DFT-r2SCAN predicts that a Si dangling bond (backed by two Si and one Ge, a centre of the Pb family) with added OH near the interface of SiO2 on Si0.75Ge0.25(001) with the in-plane lattice parameter of the Si0.75Ge0.25 fixed to that of Si (0.9 Å into the Si0.75Ge0.25 from interface 1) (remark: one site in one model; shallow levels aren't counted; a lower structure may be missing; includes a wider rearrangement of the stack) has a thermodynamically stable charge state for all Fermi levels in the Si0.75Ge0.25 gap of 0.00 e.